DFT results

SOGGA run on Ca₆SnGeO₂ (space group P4/mmm), 1 + 1 superlattice finished: formation energy = -1.63 eV per atom
PBEsol run on WRu2In (space group Fm-3m) finished: formation energy = 0.15 eV per atom
HSE06 run on Sr₂AlInBi₄ (space group P4/mmm), 1 + 1 superlattice finished: formation energy = -0.38 eV per atom
HSE06 run on rock-salt NbC (space group Fm-3m) finished: formation energy = -0.70 eV per atom [measured: formation enthalpy = -138.1 kJ/mol (cubic, 298 K)]
PET-MAD-S 1.6 (machine-learned potential) run on Mo₂BC₂ (space group Imm2) finished: formation energy = 0.16 eV per atom
MACE-MPA-0 (machine-learned potential) run on Zn₂Hg₄TeSSe₄ (space group Cm), 1 + 1 superlattice finished: formation energy = -0.34 eV per atom
LDA run on Zr₄CoRh (space group P4/mmm), 1 + 1 superlattice (remark: doubtful: it includes the strain energy of another functional's geometry) finished: formation energy = -0.35 eV per atom
r2SCAN run on VCr₂ (space group Fd-3m) finished: formation energy = 0.23 eV per atom